Computed values

r2SCAN predicts that Rb2Ca2S3O12 langbeinite has a STH level depth of 2.87 eV and an energy gain upon hole self-trapping of 1.201 eV. r2SCAN gives LiKSi2O5 (space group P21, #4) a STH level depth of 2.77 eV and an energy gain upon hole self-trapping of 1.223 eV.